Calculated properties

- Al7 Ca3 Pt4 in C2/m, no. 12: DFT-r2SCAN bulk elastic modulus 101 GPa
- Ce1 O1 Sb1 Zn1 in P4/nmm, no. 129: r2SCAN+rVV10 elongation of the crystal's equilibrium form 1, equilibrium crystal shape (ECS) flatness 1.15, Wulff-averaged surface energy 0.84 J m-2, formation energy of a 5-nanometer particle -1.746 eV per atom, ECS sphericity 0.94, contribution of {001} to the surface area of the equilibrium crystal shape (ECS) 0.0 %
- Pt3Si in Pnma, (010) surface: DFT-r2SCAN surface energy per unit area 1.66 J m-2
- Ag1 Au31 S16 in R-3m, no. 166: B3LYP E_form -0.28 eV per atom
- Cd2 O6 Rb2 Te1 in C2/m, no. 12: DFT-HSE06 calculated smallest valence-to-conduction band separation at the same k-point 3.37 eV
- Al16 Co7 Hf6 in Fm-3m, no. 225: r2SCAN+rVV10 E_form -0.53 eV per atom
- Be15 Hg1 Te32 Zn16(2 1 1) slab in I-4m2, no. 119: DFT-r2SCAN surface energy per unit area 0.52 J m-2
- Er2Mg3In3 in Pmmm: r2SCAN+rVV10 E_form -0.41 eV per atom
- B1 Ge3 Ta5 in P63/mcm, no. 193: DFT-r2SCAN net spin moment 0.00 μB per atom
- Br3 H4 N1 Pb1 in Pnma, no. 62: DFT-HSE06 calculated smallest valence-to-conduction band separation at the same k-point 3.73 eV
- Ni16 O32 Si1 Ti7 in P-43m, no. 215: DFT-HSE06 (remark: the magnetic order is undecided) net spin moment 0.00 μB per atom
- H6 La1 Na1 Os1 in F-43m, no. 216: DFT-r2SCAN ρ 6.05 g cm⁻³, signed distance to the hull of all other phases (positive above) -113 meV atom⁻¹, cohesive energy Ec 3.61 eV per atom
- Pb1 Se3 Te1 in Pnma, no. 62: HSE06 with spin-orbit coupling calculated VBM–CBM gap 1.16 eV
- ordered In0.5Ga1.5O3 in Cm, no. 8: DFT-r2SCAN vertical energy gap from the conduction band edge to the next band up 3.92 eV, smallest separation ΔE_min to the next band for near-edge hole states 0.22 eV, hole effective mass in the lightest direction 0.66 m_0, energy separation between the VBM and the opposite-spin valence band edge 0.00 eV, splitting between the top two valence bands at the VBM 0.48 eV
- Be1 Hg2 Te3 in Imm2, no. 44: r2SCAN+rVV10 atomic volume 30.0 Å3/atom
- B1 Cu2 In1 S4 in I-4, no. 82, pair: Cu In: PET-MAD, in a cluster expansion on structures that the potential relaxed and DFT didn't ordering energy from an MLIP-based cluster expansion 62 meV atom⁻¹